First-principles data

r2SCAN meta-GGA gives an additional C atom in a-Ti35Al15N50 (mean over cells, at the most stable site) (remark: a most stable site has a host atom moved to another place, and a lower one may have been missed; a learned potential made the glass) a distance from C to the nearest host atom of 1.97 Å and a coordination number of C of 5.7.